When CrNi6Ga in P4/mmm is calculated with r²SCAN, the PDOS(EF) of chromium 3d orbitals per eV per atom of Cr is 1.13, the PDOS(EF) of nickel 3d orbitals per eV per atom of Ni is 0.94, the PDOS(EF) of gallium 4s orbitals per eV per atom of Ga is 0.025 and the PDOS(EF) of gallium 4p orbitals per eV per atom of Ga is 0.17.

We ran r²SCAN on Sc3Cu8Zn in R3m and found that its CIE 1976 lightness is 81, its redness (a*) is -1, its CIELAB b* is 7 and its metric chroma C*ab is 7.

When Mn3OF5 in P-1 is calculated with r2SCAN+U shifted to the HSE06 gap, the RI at 589 nm (27° from the c axis) is 0.98, the index of refraction at 589 nm along a principal axis tilted 41° from a is 1.74 and the index of refraction at 38° to the b-axis for a wavelength of 589 nm is 3.48.

We ran r²SCAN on Rb2Sr2(CO3)3 in I213 and found that its splitting of the top two valence bands is 0.00 eV.

When Na2Ni(CO3)(PO4) in P1 is calculated with HSE, the calculated bandgap is 0.53 eV.

When Mg4RhPdGe2 in P-6m2 is calculated with r²SCAN, the N(EF) is 0.17 per eV per atom.

When MgIn6Cl8 in R-3 is calculated with HSE, the calculated bandgap is 3.10 eV.

We ran r²SCAN on Sr2Pt2Cu in Immm and found that its electric field gradient Vzz at Sr is 5.76 ×10²¹ V/m², its EFG asymmetry (Sr) is 0.98, its unsigned quadrupole coupling constant (QCC) of Sr is 42.5 MHz, its highest pure quadrupole resonance frequency of strontium is 6.49 MHz, its electric field gradient Vzz at Cu is 5.81 ×10²¹ V/m² and its EFG asymmetry (Cu) is 0.74.